Calculated properties

crystal	symmetry	system	theory	result
CoRuP2	P2_1/m	-	r²SCAN	atomic volume 13 Å³/atom
Sr2Be2O3Te	P-6	-	HSE06	calculated band gap including spin-orbit coupling 3.23 eV; E_compound − E_competing phases 23 meV atom⁻¹
NiPt3Zn4	I4/mmm	-	r²SCAN	atomic volume 14 Å³/atom
CoTe3 (102) surface	Pnnm	without spin polarization	r2SCAN+rVV10	E_surf 0.5 J/m2